Simulation summary

We ran GGA-PBEsol on TaSiC2 (P3m1) (at 1.5 GPa) and found that its change in volume is -0.700 %.

When ZrO2 (P42/nmc) (at 2.5 GPa) is calculated with GGA-PBEsol, the change in volume is -1.279 %.

We ran GGA-PBEsol on Mn3Fe3SnGe (P-6m2, No. 187) (P = 10 GPa) and found that its change in volume is -4.782 %.

When rhombohedral SbI3 (R-3, No. 148) (P = 8 GPa) is calculated with PBE+D3(BJ), the change in volume is -22.30 %.

When SiC (R3m, No. 160) (P = 3 GPa) is calculated with GGA-PBEsol, the change in volume is -1.814 %.

When Sr2ZrTiO6 (P4mm, No. 99) (P = 6 GPa) is calculated with GGA-PBEsol, the change in volume is -3.665 %.

We ran GGA-PBE on Ag2CuSn (P3m1, No. 156) (P = 5 GPa) and found that its change in volume is -5.577 %.

We ran r2SCAN+D3(BJ) on VReSTe3 (P3m1) (at 3 GPa) and found that its change in volume is -6.828 %.

When HfSnO4 (R-3m, No. 166) (P = 10 GPa) is calculated with GGA-PBEsol, the change in volume is -3.808 %.

We ran GGA-PBEsol on RuNiSi4 (R-3m, No. 166) (P = 7.5 GPa) and found that its change in volume is -4.019 %.

When ZnIn2SnO6 (P-6m2, No. 187) (P = 5 GPa) is calculated with r²SCAN, the change in volume is -2.860 %.

When KBiF6 (P4_2/mcm, No. 132) (P = 8 GPa) is calculated with GGA-PBEsol, the change in volume is -19.21 %.

We ran PBE+D3(BJ) on CuO (P6_3/mmc, No. 194) (P = 1.5 GPa) and found that its change in volume is -3.554 %.

We ran GGA-PBE on D022 VNi3 (P = 16 GPa) and found that its change in volume is -6.258 %.

We ran rev-vdW-DF2 on B6N5P (R32) (at 2 GPa) and found that its change in volume is -5.259 %.

When ordered Ge0.25Si0.75C (P3m1, No. 156) (P = 5 GPa) is calculated with GGA-PBE, the change in volume is -2.458 %.

When Zn2InAl3O8 (R-3m, No. 166) (P = 12 GPa) is calculated with r²SCAN, the change in volume is -5.463 %.

We ran DFT-LDA on La2RuAlO6 (P4/mmm) (at 16 GPa) and found that its change in volume is -5.958 %.

When SrSnTi2Se6 (P4/mmm, No. 123) (P = 4.5 GPa) is calculated with GGA-PBE, the change in volume is -6.031 %.

We ran rVV10 on Au2Bi2PNCl2 (R3m, No. 160) (P = 4.5 GPa) and found that its change in volume is -8.419 %.

We ran GGA-PBE on HfSi3C4 (P3m1, No. 156) (P = 6 GPa) and found that its change in volume is -3.035 %.

When Th2BiN2 (I4/mmm, No. 139) (P = 4 GPa) is calculated with r²SCAN, the change in volume is -4.933 %.

We ran GGA-PBE on Fe2Co2PdPtMnNi (R3m, No. 160) (P = 3 GPa) and found that its change in volume is -1.675 %.

When hcp Zn (P6_3/mmc, No. 194) (P = 8 GPa) is calculated with GGA-PBEsol, the change in volume is -7.125 %.

We ran PBE+D3(BJ) on HfTaSnS6 (P3m1, No. 156) (P = 4 GPa) and found that its change in volume is -7.764 %.

We ran GGA-PBEsol on MgZnPI (P3m1) (at 4 GPa) and found that its change in volume is -10.47 %.

When Ge3Si7 (R3m) (at 6 GPa) is calculated with GGA-PBE, the change in volume is -6.267 %.

When La2ScAlO6 (P4/mmm) (at 6 GPa) is calculated with GGA-PBE, the change in volume is -3.172 %.

When Cs2Cu2TiSe4 (P4_2/mcm, No. 132) (P = 0.5 GPa) is calculated with GGA-PBEsol, the change in volume is -1.444 %.

When CeRuPO (P4/nmm, No. 129) (P = 5 GPa) is calculated with GGA-PBEsol, the change in volume is -3.587 %.

When Cu3Ag3Sn2 (P4mm, No. 99) (P = 2.5 GPa) is calculated with GGA-PBE, the change in volume is -2.733 %.

When Ba3ZrTi2O9 (P4mm) (at 15 GPa) is calculated with GGA-PBEsol, the change in volume is -7.281 %.